Calculated properties

When the gas-phase oxidative addition Mo(EtCp)2 + H2 → MoH2(EtCp)2 is calculated with r2SCAN-D4//ωB97X-D3(BJ) (remark: the same calculation in ωB97M-V missed its lab check on transition metals' reaction enthalpies), the enthalpy change from reactants to products at 298 K is -117.9 kJ/mol.

When an O atom (bonded to 1 H at 0.97 Å and 3 Hf at 2.27 to 2.39 Å; bonded to the added H; 2.3 Å into the amorphous HfO2 from the interface) at an O vacancy with added 2 H (charge +4; 0.3 Å into the amorphous HfO2 from the interface) in a stack of amorphous HfO2 on amorphous SiO2 is calculated with r2SCAN ΔSCF on HSE06 geometries (remark: atoms' shifts narrowly missed their lab check; one small model of the interface; includes a wider rearrangement of the stack; an unsure alignment; the passivant doesn't stay bonded at the defect), the XPS binding-energy shift of O 1s from the same atom's defect-free value is 2.74 eV.

We ran r2SCAN+rVV10 on a loss peak (mostly the O-H stretch of weakly hydrogen-bonded OH bonded to Si) in the infrared difference spectrum (after less before, reacting groups only, field normal to the surface, 20 cm-1 line width) of the step O-Ru(C5H5)* + HCOOH → O-Ru(O2CH)* + CpH (earlier: RuCp2 binds at O-H and loses Cp as CpH) on α-cristobalite SiO2(101) surface with 4.9 single silanol groups per nm² (cell area 1.6 nm²) (remark: such values missed their lab check in r2SCAN+rVV10; the product may have lower forms) and found that its vibrational frequency in the harmonic approximation is 3681 1/cm.

When a C atom (bonded to 3 H and N; C-N 1.46 Å) of intact adsorbed Zr(NMe2)4 on bare monoclinic HfO2(-111) (coverage 0.76 per nm²) is calculated with PBEsol ΔSCF on r2SCAN+rVV10 geometries (remark: its lab check passed, but had no case like this), the C 1s core-level binding energy (CLBE, from the surface's pre-adsorption vacuum level, aligned to one measured peak) is 290.78 eV.

When an O interstitial near where Al2O3 meets the (0001) face of Al0.25Ga0.75N (3.8 Å from interface 1 into the amorphous Al2O3, Ga-polar (0001) Al0.25Ga0.75N/Al2O3, 2 Al + 1 O neighbours in charge state 0, 3 Al in charge state -2) is calculated with DFT-HSE06 (remark: one site in one model; a metastable level; this method missed its lab check), the trap energy ET − EV for the 0/-1 transition, with respect to the Al0.25Ga0.75N valence band is 1.74 eV, the (0/-1) charge transition level below the CBM of Al0.25Ga0.75N is 1.98 eV, the ε(0/-1) − E_VBM, a-Al2O3 is 2.27 eV, the CTL (0/-1) depth below the a-Al2O3 CBM is 3.17 eV, the trap energy ET − EV for the -1/-2 transition, with respect to the Al0.25Ga0.75N valence band is 1.40 eV and the (-1/-2) charge transition level below the CBM of Al0.25Ga0.75N is 2.31 eV.

We ran DFT-r2SCAN on a Si vacancy near the 4H-SiC/nitrided SiO2 interface, polar faces (3.2 Å into 4H-SiC from interface 1, Si face (0001) of 4H-SiC against nitrided SiO2) (remark: one site in one model; the defect moves or rebonds away from this site; its rebonding leaves an atom further out short of a bond; the same calculation in HSE06 missed its lab check) and found that its E(+2/+1) − EV in terms of the 4H-SiC valence band edge is 0.64 eV and its E(+1/-1) − EV in terms of the 4H-SiC valence band edge is 1.33 eV.

We ran HSE06 on r2SCAN geometries on a recoiling P atom in GaP [F-43m] (bonded to 4 Ga, 144-atom cell at 0 K, kicked along [0.17 -1 0.01], 48° from pointing at a bonded neighbour, on a line that passes 1.6 Å from the Ga atom 4.2 Å ahead, one trajectory after a recoil of 17.2 eV) (remark: not checked against measurements) and found that its trajectory's peak potential energy above that of the defect-free crystal is 13.16 eV.

We ran B3LYP-D4/C-PCM on TS2 for NH3-assisted Ge–Si hydrolysis of GeH2(OH)-SiH3 (SiGe cluster model) in water (3 further explicit waters, etchant at 1 mol/L, direct path with no adduct; at this point: H transfer) and found that its Ge-Si bond distance (bond to the leaving group) is 4.183 Å and its imaginary-mode frequency νi (magnitude) is 1134 1/cm.

When Cl on C's site next to interstitial H in 4H-SiC [P63mc] (on the hexagonal site of C, net spin 1 μB at charge +1 and 0 μB at charge 0, in a metastable form at charge +1) is calculated with DD-r2SCAN (remark: from an extrapolated curve; such barriers missed their lab check, and real ones can be far lower), the classical hole capture barrier at charge 0 from the configuration coordinate diagram is 2.23 eV.

We ran PBE0-D3(BJ)/SMD//B3LYP-D4 on HF2⁻-mediated Si–O bond scission in aqueous Si(OH)3-OTi(OH)3 (a molecular model of titanium silicate) (3 added explicit waters, c(etchant) = 1 mol/L, along the associative path) (remark: this method missed its lab check; includes the metal's uptake of water; the metal may hold too few waters; forms with a further bridge, which can be much lower, were left out) and found that its relative Gibbs energy of the pre-reactive complex (25 °C, separated reactants as zero) is -4.0 kJ/mol, its Gibbs free energy of the first transition state (Si-F bond formation) relative to the separated reactants at 25 °C is 39.1 kJ/mol, its Gibbs energy of the addition intermediate at 25 °C measured from the isolated reactants is 12.9 kJ/mol and its Gibbs free energy of the product complex relative to the separated reactants at 25 °C is 8.8 kJ/mol.

When an extra O atom at an interstitial site in a stack of monoclinic HfO2(010) between Mo(110) electrodes (monoclinic HfO2 side of interface 1, 3.5 Å from the outer electrode plane, sheet density 9.4×10¹³ cm⁻²) is calculated with DFT-r2SCAN (remark: one site in one model; the defect moves or rebonds away from this site), the change in the electrode's Bader electron count caused by the defect is -0.94, the charge state of the O atom by Bader charge partitioning is -1.34 e and the shortest bond distance from the O atom, to a neighboring Hf is 2.030 Å.

We ran harmonic transition-state theory on r2SCAN+rVV10//rev-vdW-DF2 on the reaction Si3H8* → SiH3SiH2* + SiH3* on Si-terminated IrSi(011) (axes b < a < c) precovered with 5.1 F per nm² (1.57 nm² cell) (remark: the same calculation in rev-vdW-DF2 missed its lab check on clean surfaces' barriers; a bond is so stretched that an adsorbate may be little more than its pieces; the surface itself rearranges; only an estimate, as no saddle converged; further bonds break past the saddle) and found that its log₁₀(k_−1/s⁻¹), reverse step, per site with θ = 1 for each reacting adsorbate, T = 300 °C is -16.4.

When the reaction Hf* + 4 F* + Zn(C2H5)2(g) → Hf vacancy + HfF3(C2H5)(g) + ZnF(C2H5)(g) at a top Hf atom (originally bonded to 6 F) on HfF4(-111) (1.78 nm² surface cell) is calculated with HSE06-D3(BJ)//r2SCAN+rVV10 (remark: r2SCAN+rVV10 missed its lab check on which materials etch), the overall reaction energy per atom removed is 3.81 eV.

When monolayer penta-PdSe2 (free-standing) containing Sb_Se is calculated with r2SCAN+rVV10 + spin-orbit coupling (remark: such values missed their lab check), the ε(+/0) − Ev is -0.25 eV, the Ec − ε(+/0) is 1.85 eV, the (+1/0) charge transition level relative to the vacuum level is -5.85 eV, the ε(0/-) − Ev is 0.90 eV, the Ec − ε(0/-) is 0.70 eV and the (0/-1) charge transition level relative to the vacuum level is -4.71 eV.

We ran HSE06 ΔSCF on r2SCAN geometries on a complex of an interstitial hydrogen atom and a titanium atom occupying a hafnium lattice site in HZO [Pc] (polar orthorhombic phase, Hf and Zr in alternate (001) planes, charge +1, atom: Hf with 7 O at 2.02 to 2.29 Å, 2.7 Å from the defect) (remark: such values missed their lab check, which had only other elements; the frozen core may make Hf's shifts 10 to 20% too large) and found that its binding-energy shift of the Hf 4f photoemission peak from its position in the defect-free material is 0.22 eV.

When a molybdenum vacancy close to the a-HfO2/ML-MoS2 interface (3.1 Å into monolayer MoS2 from interface 2, site bonded to 6 S) is calculated with HSE06+D3(BJ) (remark: one site in one model; the carrier is trapped on other atoms nearby), the net spin magnetic moment in charge state -2 is 0.00 μ_B and the shortest S···S separation across the vacancy, charge state -2 is 2.03 Å.

We ran DFT (LDA) on P42/nmc tetragonal Hf0.75Zr0.25O2, Sc on 12.5% of cation sites, compensating O vacancies on 3.12% of O sites (zero external stress, random alloy modelled by one Hf21Zr7Sc4O62 SQS) (remark: not checked against measurements) and found that its shortest pseudocubic lattice parameter is 5.005 Å, its second-longest pseudocubic lattice parameter is 5.006 Å and its length of the longest pseudocubic cell edge is 5.053 Å.

We ran DFT-HSE06 on polar orthorhombic (Pca21) ZrO2 with Mg on 6.25% of the cation sites and Mo on 6.25% of the cation sites (stress-free, one quasi-random Zr28Mg2Mo2O64 cell, single domain, axis 1 the long one and 3 along the polarization as counted from fluorite) (remark: not checked against measurements) and found that its C11 is 231 GPa, its C22 is 351 GPa, its C33 is 356 GPa, its C23 is 107 GPa, its C13 is 50 GPa and its C12 is 82 GPa.

When Ir on In's site in bixbyite In2O3 [Ia-3] (on the In site with 6 O neighbours at a mean 2.18 Å, net spin 3 μB at charge +3 and 2 μB at charge +2) is calculated with DFT-r2SCAN (remark: one charge would lose its carrier to a band; such values missed their lab check), the emission bandwidth at 0 K for electron capture by a center of charge +3 is 0.36 eV.

When the reaction I* + H* → HI(g) (recombinative desorption) at facing atoms of two dimer rows (Si-I and Si-H) on otherwise uncovered silicon (001) surface with 2×1 periodicity (2.36 nm² surface cell) is calculated with r2SCAN+rVV10 (remark: this method missed its lab check on barriers; a spin crossing wasn't calculated; a state with two lone dangling bonds may have a lower, spin-polarized form; no saddle was found), the activation energy is 2.86 eV.

When an ordered monolayer of the alcohol C10H5F17O (R-OH → RO* + ½ H2, R = 1H,1H,2H,2H-perfluorodecyl) on clean Al(111) (3.63 × 10¹⁴ molecules/cm², 1 per cell) is calculated with r2SCAN+rVV10 on rev-vdW-DF2 geometries (remark: not checked against measurements), the Φ_bare is 4.17 eV.

When hydroxylated α-Al2O3(1-102), with 4.1 terminal OH and 4.1 bridging OH per nm², after adsorbing 1.6 HCl per nm² (1.22 nm² surface cell) is calculated with r2SCAN+rVV10 (remark: from a provisional projection; the starting surface has a lower form), the average Al-O back-bond ICOHP before surface modification (bonds that stay intact, surface Al that receives 1 added Cl) is -4.15 eV and the average Al-O back-bond ICOHP after surface modification (unbroken bonds, surface Al with 1 added Cl) is -4.48 eV.

When gaseous CHCl (name: chloromethylene) is calculated with binary-encounter-Bethe (BEB) theory on G0W0 levels//ωB97X-D3(BJ) (remark: not checked against measurements; a ground state's spin is unsure), the total electron-impact ionization cross section at 70 eV is 5.79 Å², the total electron-impact ionization cross section at 100 eV is 5.57 Å², the total electron-impact ionization cross section at 200 eV is 4.33 Å², the total electron-impact ionization cross section at 500 eV is 2.49 Å² and the total electron-impact ionization cross section at 1000 eV is 1.50 Å².

We ran HISS on near-interface O interstitial in the o-Hf0.5Zr0.5O2(100)/a-SiO2 stack (0.8 Å into the amorphous SiO2 from interface 2, bonded to 1 O + 1 Si at charge +2, bonded to 1 Hf + 2 Si at charge -2, Fermi level at the VBM of orthorhombic Hf0.5Zr0.5O2, against O2 molecules) (remark: one site in one model; includes a wider rearrangement of the stack; its rebonding leaves an atom further out short of a bond; not checked against measurements) and found that its ΔHf (q = +2) is -3.41 eV.

When the reaction SiH3* → SiH2* + H* (further dissociation; following SiH3(NiPr2) → SiH3* + NiPr2*; the grafted Si is bonded to one N of the surface) on bare β-Si3N4(0001) (1.50 nm² supercell) is calculated with r2SCAN+rVV10 (remark: so low a frequency is only rough), the lower bound for the imaginary frequency ν‡ at the saddle point is 146 1/cm.

We ran r2SCAN+rVV10//rev-vdW-DF2 on the reaction Hf(N(CH3)2)2Cp(NH)* → Hf(N(CH3)2)2(Cp)* + NH* on Hf/N-terminated HfN(100) (remark: the same calculation in rev-vdW-DF2 missed its lab check; the barrier may be far too high, as the path may not begin at the reactant's lowest pose; only an estimate, as no saddle converged) and found that its ETS − EIS, with the adsorbed reactant as initial state is 1.89 eV.

We ran r2SCAN molecular dynamics on the recoil ejection of O from the surface of (10-10)-oriented ruthenium with 13.1 × 10¹⁴ oxygen atoms/cm² added to its bare surface (T = 0 K, cell area A = 0.92 nm², E_recoil = 5.101 eV, outward and ⊥ surface, outermost O bound to 2 substrate Ru atoms, single trajectory) and found that its sphere-integrated magnetic moment on the O after 7.35 fs is 0.00 μ_B, its sphere-integrated magnetic moment on the O after 17.44 fs is 1.11 μ_B, its sphere-integrated magnetic moment on the O after 32.83 fs is 1.36 μ_B and its sphere-integrated magnetic moment on the O after 53.83 fs is 1.50 μ_B.

When an In atom (bonded to 5 O; 3.65 Å from the defect) at an O vacancy (charge +2; the missing O was bonded to 1 In and 4 Zn; nearest metals Zn at 2.0 Å, Zn at 2.1 Å, Zn at 2.3 Å, In at 2.4 Å and Zn at 3.0 Å) in indium zinc oxide (amorphous, 1 In per 3 Zn) is calculated with LAK on r2SCAN geometries (remark: such values missed their lab check, which had only other elements; a learned potential made the glass; includes a lasting rearrangement of the glass; the sign means little, as η is near 1), the quadrupole coupling constant C_Q of ¹¹⁵In is 126 MHz.

When an yttrium atom occupying a calcium lattice site in fluorite calcium fluoride (spin state with total moment 0 μB for defect charge +1 and 1 μB for defect charge 0) is calculated with DFT-HSE06 (remark: one charge is never the lowest (negative U); such values missed their lab check), the Franck–Condon energy EFC in final charge state +1, from the ground-state geometry of initial charge state 0 is 1.78 eV, the Huang–Rhys factor on the q = +1 potential energy surface, starting from the q = 0 structure is 41, the ħω_eff, charge state q = +1, along the +1/0 configuration coordinate is 39 meV, the ħω_eff, charge state q = 0, along the +1/0 configuration coordinate is 37 meV and the emission linewidth at 0 K for hole capture by the 0 charge state is 0.68 eV.

When the reaction MoH2(EtCp)2* → MoH2(cyclo[C(CH2CH2)CHCHCHCH])(EtCp)* + H* on Mo(110) precovered with 9.1 NH per nm² (1.75 nm² cell) is calculated with harmonic transition-state theory on r2SCAN+rVV10//rev-vdW-DF2 (remark: the same calculation in rev-vdW-DF2 missed its lab check on clean surfaces' barriers; the layer rearranges into a higher form than its reference, and a lower one may exist; an adsorbate's ring lies on the surface, and has nearly left its metal; the layer has a lower arrangement that the search missed; the program warned about an electronic state; may be too fast, as any rise to the separated fragments isn't counted), the log10 of the forward rate constant in s⁻¹ at 200 °C is 1.0, the log10 of the forward rate constant in s⁻¹ at 300 °C is 2.9 and the log10 of the forward rate constant in s⁻¹ at 400 °C is 4.2.

We ran DFT-r2SCAN on an ordinary Si-Si bond with 2 additional chlorine atoms close to the interface between SiO2 and silicon(001), model 2 (distance from interface 1 into the Si: 1.9 Å) (remark: one site in one model; its depth differs with its charge; not checked against measurements) and found that its binding energy of 2 Cl relative to free atoms (positive = bound), in charge state 0 before and after is 4.44 eV, its binding energy relative to 2 free Cl atoms (positive if bound), Fermi level at the VBM of Si is 4.44 eV, its energy to remove 2 Cl atoms to the free-atom limit, Fermi level at the Si midgap is 4.44 eV and its Eb relative to 2 isolated Cl atoms (Eb > 0 if bound), EF at the conduction band minimum of Si is 4.44 eV.

We ran DFT-HSE06 on a complex of an oxygen-site vacancy and a sulfur atom occupying an oxygen lattice site in beta-gallium oxide (O sites with 3 Ga ligands, mean bond length 1.91 Å, and 3 Ga ligands, mean bond length 1.91 Å, net spin moment 1 μB when the charge is +1 and 0 μB when it is 0, metastable geometry at charge 0) (remark: one charge is never the lowest (negative U)) and found that its ε(+/0) − Ev is 2.96 eV and its Ec − ε(+/0) is 1.25 eV.